Calculated properties

At the DFT-LDA level, ordered Al$_{0.25}$In$_{0.25}$Ga$_{0.5}$Sb (space group P$\bar{4}$2m) (remark: doubtful: it includes the strain energy of another functional's geometry) shows a mixing energy relative to Al$_{3}$InSb$_{4}$ and InGa$_{3}$Sb$_{4}$ in the P$\bar{4}$3m structure of 3.107 meV/atom.